First-principles data

[SevenNet-l3i5 (machine-learned potential)] CsRbFCl (space group P4mm), +1.5% strain along the [110] axis, no transverse cell relaxation: total energy per atom referenced to zero strain = 0.696 meV per atom, uniaxial stress σ (positive in tension) = 0.404 GPa
[GFN1-xTB (tight binding)] Ti2CN (space group P4/mmm), -0.8% uniaxial strain along [100]: total energy per atom referenced to zero strain = 0.562 meV per atom, uniaxial stress σ (positive in tension) = -2.604 GPa
[PET-OMAD-S+D3(BJ) (machine-learned potential)] W3MoS3Se5 (space group Cm), +1.6% biaxial strain in the (100) plane: total energy per atom referenced to zero strain = 7.543 meV per atom, average in-plane normal stress (+ tensile, − compressive) = 4.137 GPa
[PBE] CuAu-I ordered GaInAs₂, under biaxial strain of +1% in the (001) plane: total energy per atom referenced to zero strain = 1.252 meV per atom, average in-plane normal stress (+ tensile, − compressive) = 0.810 GPa
[r²SCAN] Al3GaAs4 (space group P-43m), -1.5% biaxial strain in the (111) plane: total energy per atom referenced to zero strain = 5.845 meV per atom, average in-plane normal stress (+ tensile, − compressive) = -2.722 GPa
[MACE-MPA-0 (machine-learned potential)] Y3LuO6 (space group R3), +3.6% biaxial strain in the (0001) plane, other dimensions held: total energy per atom referenced to zero strain = 41.51 meV per atom, average in-plane normal stress (+ tensile, − compressive) = 11.81 GPa
[MACE-MPA-0 (machine-learned potential)] In₂GaAlO₆ (space group P-6m2), under biaxial strain of +2% in the (11-20) plane: total energy per atom referenced to zero strain = 7.377 meV per atom, average in-plane normal stress (+ tensile, − compressive) = 5.079 GPa
[rigid-ion Morse (force field)] BaSrZr2O6 (space group Amm2), +1.5% biaxial strain in the (010) plane (remark: doubtful): total energy per atom referenced to zero strain = 6.657 meV per atom, average in-plane normal stress (+ tensile, − compressive) = 4.750 GPa